Calculated properties

Q: What does r2SCAN on HSE06 geometries give for a Li_C center in diamond (C) (charge -1, spin 1, about Cs symmetry, nucleus: C with 3 C at 1.47 to 1.49 Å and 1 Li at 1.68 Å, 2.85 Å from the atom with the most spin) (remark: in a test radical the isotropic part was over 25% off the all-electron value)?
A: The isotropic ¹³C hyperfine coupling a is 18.3 MHz and the axial ¹³C hyperfine coupling b (A∥ = a + 2b) is 9.22 MHz.

Task: estimate the r2SCAN on HSE06 geometries result for the (C_i + C_Si) complex in 4H-SiC in P63mc, No. 186 (4H polytype, charge -1, spin 1/2, on the quasi-cubic site of Si, about Cs symmetry, nucleus: C with 4 Si at 1.86 to 1.89 Å, 4.29 Å from the atom with the most spin, mean of 2 alike) (remark: in a test radical the isotropic part was over 25% off the all-electron value).
Answer: isotropic ¹³C hyperfine coupling a 11.1 MHz and axial ¹³C hyperfine coupling b (A∥ = a + 2b) 1.08 MHz